WPt2Co (space group Cmcm) by MACE-MPA-0 (machine-learned potential) -> compression modulus 293 GPa
La6C2SnSb (space group Fm-3m) by MACE-MPA-0 (machine-learned potential) -> compression modulus 58 GPa
Hg3STe2 (space group Imm2) by Stillinger-Weber (force field) -> compression modulus 48 GPa
Te2As2Se (space group R-3m) by PET-MAD-S 1.6+D3(BJ) (machine-learned potential) -> compression modulus 31 GPa
Al4PAs3 (space group Amm2) by WC -> compression modulus 76 GPa
La4SnAsTe2 (space group P2/m) by r2SCAN -> compression modulus 56 GPa
BAl4P4As (space group I-4) by MACE-MPA-0 (machine-learned potential) -> compression modulus 95 GPa
Fe11Si (space group Cmmm) by SevenNet-0 (machine-learned potential) -> compression modulus 152 GPa
Ba2RuCdN (space group P4/mmm) by SevenNet-0 (machine-learned potential) -> compression modulus 48 GPa
CdInAsS (space group R3m) by PET-MAD-S 1.6 (machine-learned potential) -> compression modulus 56 GPa
Ti2WAl3 (space group Cmmm) by PET-OMat-S (machine-learned potential) -> compression modulus 133 GPa
Mg3NiO4 (space group Cmmm) by PBEsol -> compression modulus 171 GPa